Simulation summary

| Compound | Space group | Case | Theory | Remark | Result |
|---|---|---|---|---|---|
| Ir1 Zr2 | No. 140 | +4.5% [100]/[001] shear strain | HSE | without LO-TO splitting | maximum zone-center phonon frequency (no LO-TO splitting) 208 cm^-1 |
| Al2 Ba2 Cd1 O6 | No. 12 | - | r²SCAN | - | volume 15.7 Å^3/atom |